Calculated properties

Formula	Space group	System	Theory	Remark	Surface energy σ [J/m2]
tetragonal ScZrRuCo(1 1 0) surface	No. 99	d_slab = 9.0 Å	PBEsol	-	2.1
monoclinic Ba2Hf3O8(1 1 0) surface	No. 12	d_slab = 11.4 Å	PBEsol	-	0.9
Nb2Ir2In	P4/mbm	(100) surface, 11.5 Å film	r²SCAN+D3(BJ)+SOC	doubtful: it includes the strain energy of another functional's geometry	2.8
trigonal VMo3Ga2C2(11-20) surface	No. 156	d_slab = 4.5 Å	LDA	doubtful: it includes the strain energy of another functional's geometry	2.8
rhombohedral SnSi3C(11-20) surface	No. 160	d_slab = 5.5 Å	PBEsol	-	0.9
BaAg4Sb2	P42/mnm	(100) surface, 8.5 Å film	MACE-MPA-0 (machine-learned potential)	-	0.5
cubic HfRhCuAl(1 1 0) surface	No. 216	d_slab = 8.8 Å	PBEsol	-	1.8
rhombohedral CaPd3Au2(0001) surface	No. 166	d_slab = 7.0 Å	r²SCAN	-	1.1
tetragonal Cu2Al5(1 0 1) surface	No. 139	d_slab = 8.3 Å	MACE-MPA-0 (machine-learned potential)	-	1.1
Ag2HgGeS3Se	Cm	(010) surface, 7.9 Å film	HSE06	-	0.2
monoclinic YS2 (yttrium disulfide)	No. 12	(0 1 0) surface, d_slab = 6.4 Å	LDA	doubtful: it includes the strain energy of another functional's geometry	1.0
KInH	R-3m	(11-20) surface, 5.1 Å film	PET-MAD-S 1.6 (machine-learned potential)	-	0.4
tetragonal Hf2Sb(0 0 1) surface	No. 139	d_slab = 14.2 Å	PET-OMat-S (machine-learned potential)	-	1.9
triclinic KCl3 (potassium trichloride)	No. 2	(0 0 1) surface, d_slab = 22.8 Å	rSCAN	doubtful: it includes the strain energy of another functional's geometry	0.1
cubic VMo(1 1 0) surface	No. 221	d_slab = 6.4 Å	r²SCAN	-	3.0
TaNbSn	I4mm	(100) surface, 3.5 Å film	PBEsol	-	2.2